{"compound": "Cu(110) + 8.4 F/nm² (adsorbed on the bare surface)", "system": "0.72 nm² cell", "method": "r2SCAN+rVV10", "mean Bader charge before the modification (surface Cu bonded to 1 F of the added atoms) [e]": -0.01, "mean Bader charge after the modification (surface Cu bonded to 1 F of the added atoms) [e]": 0.27, "mean length of the intact back bonds to Cu before the modification (surface Cu bonded to 1 F of the added atoms) [Å]": 2.490, "mean length of the intact back bonds to Cu after the modification (surface Cu bonded to 1 F of the added atoms) [Å]": 2.506}
{"compound": "Al(111) + 1.2 Cl/nm² (adsorbed on the bare surface)", "system": "0.83 nm² cell", "method": "r2SCAN+rVV10", "mean Bader charge before the modification (surface Al bonded to 1 Cl of the added atoms) [e]": 0.01, "mean Bader charge after the modification (surface Al bonded to 1 Cl of the added atoms) [e]": 0.86, "mean length of the intact back bonds to Al before the modification (surface Al bonded to 1 Cl of the added atoms) [Å]": 2.833, "mean length of the intact back bonds to Al after the modification (surface Al bonded to 1 Cl of the added atoms) [Å]": 2.948}
{"compound": "surface-fluorinated beta-Ga2O3(010) with a rearranged structure and terminal and bridging F, after adsorption of 4.4 × 10¹⁴ HF molecules/cm²", "system": "1.37 nm² cell", "method": "r2SCAN+rVV10", "remark": "a rebuilt layer, which a real surface needn't reach", "mean Bader charge before the modification (lifted surface O bonded to 2 H of the added atoms) [e]": -1.31, "mean Bader charge after the modification (lifted surface O bonded to 2 H of the added atoms) [e]": -1.21, "mean length of the intact back bonds to Ga before the modification (lifted surface O bonded to 2 H of the added atoms) [Å]": 1.862, "mean length of the intact back bonds to Ga after the modification (lifted surface O bonded to 2 H of the added atoms) [Å]": 1.943}
{"compound": "HBr-treated TiO2 anatase (101) (bare before treatment, 7.8 HBr/nm² adsorbed)", "system": "1.16 nm² cell", "method": "r2SCAN+rVV10", "remark": "a rebuilt layer, which a real surface needn't reach", "mean Bader charge before the modification (surface Ti bonded to 1 Br of the added atoms) [e]": 2.30, "mean Bader charge after the modification (surface Ti bonded to 1 Br of the added atoms) [e]": 2.30, "mean length of the intact back bonds to O before the modification (surface Ti bonded to 1 Br of the added atoms) [Å]": 1.927, "mean length of the intact back bonds to O after the modification (surface Ti bonded to 1 Br of the added atoms) [Å]": 1.959}
{"compound": "initially bare amorphous InGaZnO4, after replacing 3.4 O per nm² by 2 F each", "system": "1.16 nm² cell", "method": "r2SCAN+rVV10", "remark": "a rebuilt layer, which a real surface needn't reach; one patch of a glass that a learned potential made", "mean Bader charge before the modification (surface Zn bonded to 1 F of the added atoms) [e]": 1.28, "mean Bader charge after the modification (surface Zn bonded to 1 F of the added atoms) [e]": 1.38, "mean length of the intact back bonds to O before the modification (surface Zn bonded to 1 F of the added atoms) [Å]": 1.958, "mean length of the intact back bonds to O after the modification (surface Zn bonded to 1 F of the added atoms) [Å]": 1.974}
{"compound": "hydroxylated rutile SnO2(110), with 4.7 terminal OH and 4.7 bridging OH per nm², after adsorbing 6.2 HCl per nm²", "system": "1.29 nm² cell", "method": "r2SCAN+rVV10", "remark": "sensitive to the slab's thickness", "mean Bader charge before the modification (surface Sn bonded to 1 Cl of the added atoms) [e]": 2.60, "mean Bader charge after the modification (surface Sn bonded to 1 Cl of the added atoms) [e]": 2.54, "mean length of the intact back bonds to O before the modification (surface Sn bonded to 1 Cl of the added atoms) [Å]": 2.078, "mean length of the intact back bonds to O after the modification (surface Sn bonded to 1 Cl of the added atoms) [Å]": 2.074}
{"compound": "monoclinic HfO2(001) surface, aminated to give 3.8 bridging NH2 and 3.8 bridging OH per nm², onto which 5.7 HCl per nm² have been adsorbed", "system": "1.05 nm² cell", "method": "r2SCAN+rVV10", "remark": "a rebuilt layer, which a real surface needn't reach; the starting surface has a lower form", "mean Bader charge before the modification (surface N bonded to 1 H of the added atoms) [e]": -1.33, "mean Bader charge after the modification (surface N bonded to 1 H of the added atoms) [e]": -1.16, "mean length of the intact back bonds to Hf before the modification (surface N bonded to 1 H of the added atoms) [Å]": 2.200, "mean length of the intact back bonds to Hf after the modification (surface N bonded to 1 H of the added atoms) [Å]": 2.354}
{"compound": "initially bare InP(110), after adsorbing 2.7 Cl per nm²", "system": "1.47 nm² cell", "method": "r2SCAN+rVV10", "remark": "a rebuilt layer, which a real surface needn't reach", "mean Bader charge before the modification (surface In bonded to 1 Cl of the added atoms) [e]": 0.89, "mean Bader charge after the modification (surface In bonded to 1 Cl of the added atoms) [e]": 1.04, "mean length of the intact back bonds to P before the modification (surface In bonded to 1 Cl of the added atoms) [Å]": 2.529, "mean length of the intact back bonds to P after the modification (surface In bonded to 1 Cl of the added atoms) [Å]": 2.548}
{"compound": "initially bare bixbyite In2O3(111), after adsorbing 6.8 HF per nm²", "system": "1.78 nm² cell", "method": "r2SCAN+rVV10", "remark": "a rebuilt layer, which a real surface needn't reach", "mean Bader charge before the modification (surface In bonded to 2 F of the added atoms) [e]": 1.90, "mean Bader charge after the modification (surface In bonded to 2 F of the added atoms) [e]": 2.02, "mean length of the intact back bonds to O before the modification (surface In bonded to 2 F of the added atoms) [Å]": 2.173, "mean length of the intact back bonds to O after the modification (surface In bonded to 2 F of the added atoms) [Å]": 2.171}
{"compound": "Cl/Si(100), coverage 1.7 Cl nm⁻², adsorbed on the clean p(2×2) buckled-dimer reconstruction", "system": "1.18 nm² cell", "method": "r2SCAN+rVV10", "mean Bader charge before the modification (surface Si bonded to 1 Cl of the added atoms) [e]": -0.01, "mean Bader charge after the modification (surface Si bonded to 1 Cl of the added atoms) [e]": 0.70, "mean length of the intact back bonds to Si before the modification (surface Si bonded to 1 Cl of the added atoms) [Å]": 2.352, "mean length of the intact back bonds to Si after the modification (surface Si bonded to 1 Cl of the added atoms) [Å]": 2.377}
{"compound": "TiN(111), with a full layer of O in the places of the next N, after adsorbing 12.9 F per nm²", "system": "0.93 nm² cell", "method": "r2SCAN+rVV10", "remark": "a rebuilt layer, which a real surface needn't reach", "mean Bader charge before the modification (lifted surface Ti bonded to 3 F of the added atoms) [e]": 2.09, "mean Bader charge after the modification (lifted surface Ti bonded to 3 F of the added atoms) [e]": 2.42, "mean length of the intact back bonds to O before the modification (lifted surface Ti bonded to 3 F of the added atoms) [Å]": 1.957, "mean length of the intact back bonds to O after the modification (lifted surface Ti bonded to 3 F of the added atoms) [Å]": 2.017}
{"compound": "Ir(111) + 15.7 Br/nm² (adsorbed on the bare surface)", "system": "0.76 nm² cell", "method": "r2SCAN+rVV10", "remark": "a rebuilt layer, which a real surface needn't reach", "mean Bader charge before the modification (surface Ir bonded to 1 Br of the added atoms) [e]": -0.07, "mean Bader charge after the modification (surface Ir bonded to 1 Br of the added atoms) [e]": 0.08, "mean length of the intact back bonds to Ir before the modification (surface Ir bonded to 1 Br of the added atoms) [Å]": 2.697, "mean length of the intact back bonds to Ir after the modification (surface Ir bonded to 1 Br of the added atoms) [Å]": 2.687}
{"compound": "fluorinated α-Al2O3(0001), with 15.3 bridging F per nm², after adsorbing 5.8 HF per nm²", "system": "1.37 nm² cell", "method": "r2SCAN+rVV10", "remark": "a rebuilt layer, which a real surface needn't reach", "mean Bader charge before the modification (lifted surface O bonded to 2 H of the added atoms) [e]": -1.73, "mean Bader charge after the modification (lifted surface O bonded to 2 H of the added atoms) [e]": -1.37, "mean length of the intact back bonds to Al before the modification (lifted surface O bonded to 2 H of the added atoms) [Å]": 1.919, "mean length of the intact back bonds to Al after the modification (lifted surface O bonded to 2 H of the added atoms) [Å]": 1.837}
{"compound": "β-Si3N4(0001) with 6.0 F and 6.0 NH per nm², after replacing 2.7 N per nm² by 3 F each", "system": "1.50 nm² cell", "method": "r2SCAN+rVV10", "remark": "a rebuilt layer, which a real surface needn't reach; this coverage is unstable against its neighbours, or a lower structure was missed", "mean Bader charge before the modification (lifted surface Si bonded to 2 F of the added atoms) [e]": 3.27, "mean Bader charge after the modification (lifted surface Si bonded to 2 F of the added atoms) [e]": 3.35, "mean length of the intact back bonds to N before the modification (lifted surface Si bonded to 2 F of the added atoms) [Å]": 1.715, "mean length of the intact back bonds to N after the modification (lifted surface Si bonded to 2 F of the added atoms) [Å]": 1.703}
{"compound": "rearranged model of free-OH-bearing amorphous SiO2 with HCl adsorbed at an areal density of 4.1 nm⁻²", "system": "1.45 nm² cell", "method": "r2SCAN+rVV10", "remark": "a rebuilt layer, which a real surface needn't reach; one patch of a glass that a learned potential made", "mean Bader charge before the modification (surface Si bonded to 1 Cl of the added atoms) [e]": 3.34, "mean Bader charge after the modification (surface Si bonded to 1 Cl of the added atoms) [e]": 3.30, "mean length of the intact back bonds to O before the modification (surface Si bonded to 1 Cl of the added atoms) [Å]": 1.635, "mean length of the intact back bonds to O after the modification (surface Si bonded to 1 Cl of the added atoms) [Å]": 1.615}
{"compound": "pristine GaN(10-10) after adsorption of 2.0 HCl/nm²", "system": "0.99 nm² cell", "method": "r2SCAN+rVV10", "mean Bader charge before the modification (surface Ga bonded to 1 Cl of the added atoms) [e]": 1.55, "mean Bader charge after the modification (surface Ga bonded to 1 Cl of the added atoms) [e]": 1.68, "mean length of the intact back bonds to N before the modification (surface Ga bonded to 1 Cl of the added atoms) [Å]": 1.867, "mean length of the intact back bonds to N after the modification (surface Ga bonded to 1 Cl of the added atoms) [Å]": 1.934}
{"compound": "initially bare NiAl(110), after adsorbing 1.1 F per nm²", "system": "0.92 nm² cell", "method": "r2SCAN+rVV10", "mean Bader charge before the modification (surface Al bonded to 1 F of the added atoms) [e]": 1.51, "mean Bader charge after the modification (surface Al bonded to 1 F of the added atoms) [e]": 1.99, "mean length of the intact back bonds to Ni before the modification (surface Al bonded to 1 F of the added atoms) [Å]": 2.508, "mean length of the intact back bonds to Ni after the modification (surface Al bonded to 1 F of the added atoms) [Å]": 2.593}
{"compound": "AlN(10-10), with one OH on each top Al and one H on each top N, after adsorbing 4.3 HCl per nm²", "system": "0.93 nm² cell", "method": "r2SCAN+rVV10", "remark": "a rebuilt layer, which a real surface needn't reach; the starting surface has a lower form", "mean Bader charge before the modification (surface N bonded to 1 H of the added atoms) [e]": -2.40, "mean Bader charge after the modification (surface N bonded to 1 H of the added atoms) [e]": -2.00, "mean length of the intact back bonds to Al before the modification (surface N bonded to 1 H of the added atoms) [Å]": 1.883, "mean length of the intact back bonds to Al after the modification (surface N bonded to 1 H of the added atoms) [Å]": 1.888}
{"compound": "Si0.5Ge0.5(100)-(2×1), with one H on each dimer atom, after replacing 1.6 H per nm² by F", "system": "1.23 nm² cell", "method": "r2SCAN+rVV10", "remark": "one random arrangement of the alloy", "mean Bader charge before the modification (surface Si bonded to 1 F of the added atoms) [e]": 0.91, "mean Bader charge after the modification (surface Si bonded to 1 F of the added atoms) [e]": 1.07, "mean length of the intact back bonds to Ge, Si before the modification (surface Si bonded to 1 F of the added atoms) [Å]": 2.400, "mean length of the intact back bonds to Ge, Si after the modification (surface Si bonded to 1 F of the added atoms) [Å]": 2.400}
{"compound": "initially bare CoSi2(111), ending in a Si-Co-Si trilayer, after adsorbing 12.8 F per nm²", "system": "1.10 nm² cell", "method": "r2SCAN+rVV10", "remark": "a rebuilt layer, which a real surface needn't reach", "mean Bader charge before the modification (surface Si bonded to 1 F of the added atoms) [e]": 0.41, "mean Bader charge after the modification (surface Si bonded to 1 F of the added atoms) [e]": 1.14, "mean length of the intact back bonds to Co before the modification (surface Si bonded to 1 F of the added atoms) [Å]": 2.264, "mean length of the intact back bonds to Co after the modification (surface Si bonded to 1 F of the added atoms) [Å]": 2.325}
{"compound": "4H-SiC(0001), with one H on each top Si atom, after adsorbing 3.1 HCl per nm²", "system": "0.98 nm² cell", "method": "r2SCAN+rVV10", "remark": "a rebuilt layer, which a real surface needn't reach; on the hexagonally stacked one of this polytype's two terraces", "mean Bader charge before the modification (lifted surface C bonded to 1 H of the added atoms) [e]": -2.89, "mean Bader charge after the modification (lifted surface C bonded to 1 H of the added atoms) [e]": -2.12, "mean length of the intact back bonds to Si before the modification (lifted surface C bonded to 1 H of the added atoms) [Å]": 1.879, "mean length of the intact back bonds to Si after the modification (lifted surface C bonded to 1 H of the added atoms) [Å]": 1.913}